Calculated properties

When Pd3Ca2Sb4 in I4/mmm (r2SCAN-relaxed structure) is calculated with LAK, the Sharvin conductance per unit area through the (001) plane is 0.119 ×10¹⁵ S/m², the Sharvin conductance per unit area through the (100) plane is 0.434 ×10¹⁵ S/m², the Sharvin conductance per unit area through the (110) plane is 0.471 ×10¹⁵ S/m², the Sharvin conductance per unit area through the (101) plane is 0.432 ×10¹⁵ S/m² and the Sharvin conductance per unit area through the (111) plane is 0.470 ×10¹⁵ S/m².
We ran r²SCAN on InAgLi2 in F-43m (remark: not checked against measurements) and found that its Sharvin conductance per unit area through the (001) plane is 0.774 ×10¹⁵ S/m², its Sharvin conductance per unit area through the (110) plane is 0.752 ×10¹⁵ S/m², its Sharvin conductance per unit area through the (111) plane is 0.775 ×10¹⁵ S/m² and its average Sharvin conductance per unit area over all plane orientations is 0.766 ×10¹⁵ S/m².
We ran HSE06 on gamma''-NbNi3 in I4/mmm (r2SCAN structure) and found that its Sharvin conductance per unit area through the (001) plane is 0.418 ×10¹⁵ S/m², its Sharvin conductance per unit area through the (100) plane is 0.591 ×10¹⁵ S/m², its Sharvin conductance per unit area through the (110) plane is 0.650 ×10¹⁵ S/m², its Sharvin conductance per unit area through the (101) plane is 0.563 ×10¹⁵ S/m² and its Sharvin conductance per unit area through the (111) plane is 0.626 ×10¹⁵ S/m².
When Cu4Zr3Ge2 in P-62m (r2SCAN-relaxed structure) is calculated with PBEsol, the Sharvin conductance per unit area through the (0001) plane is 0.200 ×10¹⁵ S/m², the Sharvin conductance per unit area through the (10-10) plane is 0.215 ×10¹⁵ S/m², the Sharvin conductance per unit area through the (11-20) plane is 0.214 ×10¹⁵ S/m² and the Sharvin conductance per unit area through the (10-11) plane is 0.219 ×10¹⁵ S/m².
We ran PBEsol on Pd4La3Ge4 in Immm (relaxed using the r2SCAN functional, a the shortest axis and c the longest) and found that its Sharvin conductance per unit area through the (001) plane is 0.293 ×10¹⁵ S/m², its Sharvin conductance per unit area through the (100) plane is 0.539 ×10¹⁵ S/m², its Sharvin conductance per unit area through the (010) plane is 0.418 ×10¹⁵ S/m², its Sharvin conductance per unit area through the (110) plane is 0.488 ×10¹⁵ S/m², its Sharvin conductance per unit area through the (101) plane is 0.538 ×10¹⁵ S/m² and its Sharvin conductance per unit area through the (011) plane is 0.417 ×10¹⁵ S/m².
When Mg3TiNi2 in Fd-3m (r2SCAN structure) is calculated with LAK, the Sharvin conductance per unit area through the (001) plane is 0.326 ×10¹⁵ S/m², the Sharvin conductance per unit area through the (110) plane is 0.330 ×10¹⁵ S/m² and the Sharvin conductance per unit area through the (111) plane is 0.339 ×10¹⁵ S/m².
We ran HSE06 on L21 InZrCu2 (r2SCAN-relaxed structure) and found that its Sharvin conductance per unit area through the (001) plane is 0.526 ×10¹⁵ S/m², its Sharvin conductance per unit area through the (110) plane is 0.561 ×10¹⁵ S/m² and its Sharvin conductance per unit area through the (111) plane is 0.595 ×10¹⁵ S/m².
We ran HSE06 on RhLa in Cmcm (crystal structure from r2SCAN, cell edges a, c, b in order of increasing length) and found that its Sharvin conductance per unit area through the (111) plane is 0.269 ×10¹⁵ S/m².
We ran r²SCAN on Cd2Ca in P6_3/mmc (r2SCAN-relaxed structure) and found that its Sharvin conductance per unit area through the (0001) plane is 0.365 ×10¹⁵ S/m², its Sharvin conductance per unit area through the (10-10) plane is 0.382 ×10¹⁵ S/m², its Sharvin conductance per unit area through the (11-20) plane is 0.401 ×10¹⁵ S/m² and its Sharvin conductance per unit area through the (10-11) plane is 0.406 ×10¹⁵ S/m².
We ran PBEsol on NiAs-type SnCu in P6_3/mmc (remark: not checked against measurements) and found that its Sharvin conductance per unit area through the (0001) plane is 0.822 ×10¹⁵ S/m², its Sharvin conductance per unit area through the (10-10) plane is 0.863 ×10¹⁵ S/m², its Sharvin conductance per unit area through the (11-20) plane is 0.866 ×10¹⁵ S/m², its Sharvin conductance per unit area through the (10-11) plane is 0.834 ×10¹⁵ S/m² and its average Sharvin conductance per unit area over all plane orientations is 0.834 ×10¹⁵ S/m².
We ran r2SCAN + SOC on Ir3ScB4 in P6_3/m (r2SCAN-relaxed structure) and found that its Sharvin conductance per unit area through the (0001) plane is 0.128 ×10¹⁵ S/m², its Sharvin conductance per unit area through the (10-10) plane is 0.0978 ×10¹⁵ S/m², its Sharvin conductance per unit area through the (11-20) plane is 0.0968 ×10¹⁵ S/m² and its Sharvin conductance per unit area through the (10-11) plane is 0.124 ×10¹⁵ S/m².
We ran HSE06 on Be2Ta3 in P4/mbm (remark: not checked against measurements) and found that its Sharvin conductance per unit area through the (001) plane is 0.962 ×10¹⁵ S/m², its Sharvin conductance per unit area through the (100) plane is 0.678 ×10¹⁵ S/m², its Sharvin conductance per unit area through the (110) plane is 0.662 ×10¹⁵ S/m², its Sharvin conductance per unit area through the (101) plane is 0.918 ×10¹⁵ S/m², its Sharvin conductance per unit area through the (111) plane is 0.881 ×10¹⁵ S/m² and its average Sharvin conductance per unit area over all plane orientations is 0.781 ×10¹⁵ S/m².
When GaCaN in P4/nmm (r2SCAN-relaxed structure) is calculated with r²SCAN, the Sharvin conductance per unit area through the (001) plane is 0.131 ×10¹⁵ S/m², the Sharvin conductance per unit area through the (100) plane is 0.351 ×10¹⁵ S/m², the Sharvin conductance per unit area through the (110) plane is 0.363 ×10¹⁵ S/m², the Sharvin conductance per unit area through the (101) plane is 0.320 ×10¹⁵ S/m² and the Sharvin conductance per unit area through the (111) plane is 0.347 ×10¹⁵ S/m².
We ran PBEsol on Chevrel-phase Mo3Te4 (r2SCAN-relaxed structure) and found that its Sharvin conductance per unit area through the (0001) plane is 0.0614 ×10¹⁵ S/m², its Sharvin conductance per unit area through the (10-10) plane is 0.0903 ×10¹⁵ S/m², its Sharvin conductance per unit area through the (11-20) plane is 0.0890 ×10¹⁵ S/m² and its Sharvin conductance per unit area through the (10-11) plane is 0.0789 ×10¹⁵ S/m².
When YRuSi in Pnma (r2SCAN structure, axes b < a < c) is calculated with PBEsol, the Sharvin conductance per unit area through the (111) plane is 0.490 ×10¹⁵ S/m².
We ran r²SCAN on bcc tantalum metal (r2SCAN-relaxed structure) and found that its Sharvin conductance per unit area through the (001) plane is 1.77 ×10¹⁵ S/m², its Sharvin conductance per unit area through the (110) plane is 1.71 ×10¹⁵ S/m² and its Sharvin conductance per unit area through the (111) plane is 1.72 ×10¹⁵ S/m².
When Rh2YSi in P6_3/mmc (r2SCAN-relaxed structure) is calculated with LAK, the Sharvin conductance per unit area through the (0001) plane is 0.467 ×10¹⁵ S/m², the Sharvin conductance per unit area through the (10-10) plane is 0.156 ×10¹⁵ S/m², the Sharvin conductance per unit area through the (11-20) plane is 0.157 ×10¹⁵ S/m² and the Sharvin conductance per unit area through the (10-11) plane is 0.212 ×10¹⁵ S/m².
We ran r2SCAN + SOC on D019 Ir3Mo (remark: not checked against measurements) and found that its Sharvin conductance per unit area through the (0001) plane is 0.733 ×10¹⁵ S/m², its Sharvin conductance per unit area through the (10-10) plane is 0.717 ×10¹⁵ S/m², its Sharvin conductance per unit area through the (11-20) plane is 0.709 ×10¹⁵ S/m², its Sharvin conductance per unit area through the (10-11) plane is 0.806 ×10¹⁵ S/m² and its average Sharvin conductance per unit area over all plane orientations is 0.765 ×10¹⁵ S/m².
When In6Au4K in P-6m2 (r2SCAN-relaxed structure) is calculated with r²SCAN, the Sharvin conductance per unit area through the (0001) plane is 0.493 ×10¹⁵ S/m², the Sharvin conductance per unit area through the (10-10) plane is 0.365 ×10¹⁵ S/m², the Sharvin conductance per unit area through the (11-20) plane is 0.369 ×10¹⁵ S/m² and the Sharvin conductance per unit area through the (10-11) plane is 0.473 ×10¹⁵ S/m².
When Cu4Hf3Ge2 in P-62m (r2SCAN-relaxed structure) is calculated with r2SCAN + SOC, the Sharvin conductance per unit area through the (0001) plane is 0.222 ×10¹⁵ S/m², the Sharvin conductance per unit area through the (10-10) plane is 0.248 ×10¹⁵ S/m², the Sharvin conductance per unit area through the (11-20) plane is 0.244 ×10¹⁵ S/m² and the Sharvin conductance per unit area through the (10-11) plane is 0.252 ×10¹⁵ S/m².
When Pb6Rh3Ba in Cmcm (r2SCAN-relaxed structure, c < a < b) is calculated with r²SCAN, the Sharvin conductance per unit area through the (001) plane is 0.424 ×10¹⁵ S/m², the Sharvin conductance per unit area through the (100) plane is 0.271 ×10¹⁵ S/m², the Sharvin conductance per unit area through the (010) plane is 0.101 ×10¹⁵ S/m², the Sharvin conductance per unit area through the (110) plane is 0.263 ×10¹⁵ S/m², the Sharvin conductance per unit area through the (101) plane is 0.395 ×10¹⁵ S/m² and the Sharvin conductance per unit area through the (011) plane is 0.419 ×10¹⁵ S/m².
We ran PBEsol on V2C in Pbcn (r2SCAN structure, axes a < c < b) and found that its Sharvin conductance per unit area through the (001) plane is 0.430 ×10¹⁵ S/m², its Sharvin conductance per unit area through the (100) plane is 0.449 ×10¹⁵ S/m², its Sharvin conductance per unit area through the (010) plane is 0.331 ×10¹⁵ S/m², its Sharvin conductance per unit area through the (110) plane is 0.411 ×10¹⁵ S/m², its Sharvin conductance per unit area through the (101) plane is 0.440 ×10¹⁵ S/m² and its Sharvin conductance per unit area through the (011) plane is 0.394 ×10¹⁵ S/m².
When Cu4Zr3Si2 in P-62m (r2SCAN-relaxed structure) is calculated with LAK, the Sharvin conductance per unit area through the (0001) plane is 0.246 ×10¹⁵ S/m², the Sharvin conductance per unit area through the (10-10) plane is 0.235 ×10¹⁵ S/m², the Sharvin conductance per unit area through the (11-20) plane is 0.230 ×10¹⁵ S/m² and the Sharvin conductance per unit area through the (10-11) plane is 0.256 ×10¹⁵ S/m².
When YVB4 in Pbam (r2SCAN structure, axes c < a < b) is calculated with PBEsol, the Sharvin conductance per unit area through the (111) plane is 0.195 ×10¹⁵ S/m².
When Hf5NiSn3 in P63/mcm (r2SCAN structure) is calculated with LAK, the Sharvin conductance per unit area through the (0001) plane is 0.622 ×10¹⁵ S/m², the Sharvin conductance per unit area through the (10-10) plane is 0.336 ×10¹⁵ S/m², the Sharvin conductance per unit area through the (11-20) plane is 0.339 ×10¹⁵ S/m² and the Sharvin conductance per unit area through the (10-11) plane is 0.528 ×10¹⁵ S/m².
When AuYGe in P6_3mc (r2SCAN-relaxed structure) is calculated with r²SCAN, the Sharvin conductance per unit area through the (0001) plane is 0.0345 ×10¹⁵ S/m², the Sharvin conductance per unit area through the (10-10) plane is 0.0633 ×10¹⁵ S/m², the Sharvin conductance per unit area through the (11-20) plane is 0.0636 ×10¹⁵ S/m² and the Sharvin conductance per unit area through the (10-11) plane is 0.0587 ×10¹⁵ S/m².
When ZnZr5Sb3 in P6_3/mcm (r2SCAN-relaxed structure) is calculated with HSE06, the Sharvin conductance per unit area through the (0001) plane is 0.254 ×10¹⁵ S/m², the Sharvin conductance per unit area through the (10-10) plane is 0.235 ×10¹⁵ S/m², the Sharvin conductance per unit area through the (11-20) plane is 0.239 ×10¹⁵ S/m² and the Sharvin conductance per unit area through the (10-11) plane is 0.265 ×10¹⁵ S/m².
When PtCaGe2 in Immm (relaxed using the r2SCAN functional, a the shortest axis and c the longest) is calculated with PBEsol, the Sharvin conductance per unit area through the (111) plane is 0.399 ×10¹⁵ S/m².
When antifluorite diiridium phosphide (r2SCAN-relaxed structure) is calculated with PBEsol (remark: the lattice has imaginary phonons at 295 K in one or more functionals), the Sharvin conductance per unit area through the (001) plane is 0.798 ×10¹⁵ S/m², the Sharvin conductance per unit area through the (110) plane is 0.822 ×10¹⁵ S/m² and the Sharvin conductance per unit area through the (111) plane is 0.842 ×10¹⁵ S/m².
We ran PBEsol on Ru2BaP2 in I4/mmm (r2SCAN-relaxed structure) and found that its Sharvin conductance per unit area through the (001) plane is 0.248 ×10¹⁵ S/m², its Sharvin conductance per unit area through the (100) plane is 0.343 ×10¹⁵ S/m², its Sharvin conductance per unit area through the (110) plane is 0.333 ×10¹⁵ S/m², its Sharvin conductance per unit area through the (101) plane is 0.341 ×10¹⁵ S/m² and its Sharvin conductance per unit area through the (111) plane is 0.331 ×10¹⁵ S/m².
We ran PBEsol on RuYB2 in Pnma (structure optimized with r2SCAN, axes chosen so that c > a > b) and found that its Sharvin conductance per unit area through the (001) plane is 0.338 ×10¹⁵ S/m², its Sharvin conductance per unit area through the (100) plane is 0.373 ×10¹⁵ S/m², its Sharvin conductance per unit area through the (010) plane is 0.386 ×10¹⁵ S/m², its Sharvin conductance per unit area through the (110) plane is 0.367 ×10¹⁵ S/m², its Sharvin conductance per unit area through the (101) plane is 0.366 ×10¹⁵ S/m² and its Sharvin conductance per unit area through the (011) plane is 0.373 ×10¹⁵ S/m².
When Zr2PdH2 in I4/mmm (r2SCAN structure) is calculated with r2SCAN + SOC, the Sharvin conductance per unit area through the (001) plane is 0.742 ×10¹⁵ S/m², the Sharvin conductance per unit area through the (100) plane is 0.769 ×10¹⁵ S/m², the Sharvin conductance per unit area through the (110) plane is 0.788 ×10¹⁵ S/m², the Sharvin conductance per unit area through the (101) plane is 0.781 ×10¹⁵ S/m² and the Sharvin conductance per unit area through the (111) plane is 0.798 ×10¹⁵ S/m².